{"formula": "Al2O3", "sg": "R-3c, rhombohedral", "case": "cleavage along the (01-11) plane, corundum-type structure, a corrugated cut whose sides interlock by 0.44 Å, with O outermost on both sides", "xc": "r2SCAN+rVV10 on r2SCAN geometries", "remark": "not checked against measurements; this cut was chosen for its relaxed work, and a flat one may break fewer bonds", "rigid W_sep (both faces together, unrelaxed) [J/m^2]": 7.12, "peak cohesive stress in unrelaxed cleavage, approximated by the stress at r2SCAN's peak-stress opening [GPa]": 50.6}
{"formula": "LiTaO3", "sg": "R3c, rhombohedral", "case": "cleavage along the (11-20) plane, LiNbO3 prototype, corrugated fracture plane with 0.72 Å of interlocking, O termination on both faces", "xc": "PBEsol on rescaled r2SCAN geometries", "remark": "not checked against measurements", "rigid W_sep (both faces together, unrelaxed) [J/m^2]": 4.77, "peak cohesive stress in unrelaxed cleavage, approximated by the stress at r2SCAN's peak-stress opening [GPa]": 32.5}
{"formula": "TaN", "sg": "Fm-3m, cubic", "case": "cleavage along the (110) plane, interlayer spacing 1.55 Å at the cut, mixed Ta/N termination on both faces", "xc": "RPBE on rescaled r2SCAN geometries", "remark": "not checked against measurements; in r2SCAN the structure is unstable, or nearly so, even before it's strained; the slab has begun to turn into another phase", "rigid W_sep (both faces together, unrelaxed) [J/m^2]": 4.09}
{"formula": "CeO2", "sg": "Fm-3m", "case": "cleavage on the (110) plane, fluorite-type structure, cut between atomic planes 1.92 Å apart, with Ce and O outermost on both sides", "xc": "PBEsol on rescaled r2SCAN geometries", "remark": "not checked against measurements", "rigid W_sep (both faces together, unrelaxed) [J/m^2]": 2.81, "peak cohesive stress in unrelaxed cleavage, approximated by the stress at r2SCAN's peak-stress opening [GPa]": 20.2}